Computed values

| Compound | Symmetry | Case | Theory | Work function [eV] |
|---|---|---|---|---|
| CuHfP2 | P4/nmm, tetragonal | (100) surface, 10.6 Å film | HSE06 hybrid DFT | 4.73 |